DFT results

When cubic SnSi$_7$ [P$\bar{4}$3m] is calculated with DFT-PBEsol, the heat of formation is 0.1 eV per atom.
We ran SCAN on tetragonal ScInN$_2$ [P4/nmm] (remark: doubtful: it includes the strain energy of another functional's geometry) and found that its heat of formation is -1.0 eV per atom.
When trigonal Hf$_2$TiC$_3$ [P$\bar{3}$m1] is calculated with DFT (LDA), the heat of formation is -1.0 eV per atom.
We ran RPBE on antiperovskite La3AlN [Pm-3m] and found that its heat of formation is -0.8 eV per atom.
When TiMoSi [I41md] is calculated with DFT-PBEsol, the heat of formation is 0.1 eV per atom.
We ran optB88-vdW on Cr3Si-type V$_3$Pt (remark: doubtful: it includes the strain energy of another functional's geometry) and found that its heat of formation is -0.4 eV per atom.
When tetragonal RhNiAl$_2$ [P4/mmm] is calculated with MACE-MPA-0 (machine-learned potential), the heat of formation is -0.9 eV per atom.
When trigonal Ga$_2$Al$_2$P$_3$As [P3m1] is calculated with PET-OMat-S (machine-learned potential), the heat of formation is -0.5 eV per atom.